First-principles data

r2SCAN meta-GGA predicts that a Zn atom (bonded to 4 O; to 3 O without the defect; 2.28 Å from the defect) at interstitial H (charge -1; as a hydroxyl; nearest metals Zn at 2.3 Å, Zn at 2.5 Å, Ga at 2.6 Å, Zn at 2.6 Å and Ga at 2.7 Å) in amorphous InGaZnO4 (remark: not checked against measurements; a learned potential made the glass; metals trap two of the electrons, and in HSE06 such forms are almost never as stable as charge +1; without the cell's charged background, about 0.2 eV higher per unit of positive charge; with the core hole its sign may differ) has an initial-state Zn 1s core-level shift (CLS) from the mean Zn binding energy in the defect-free film of -0.44 eV and a change in the atom's initial-state Zn 1s binding energy on introducing the defect of -1.25 eV.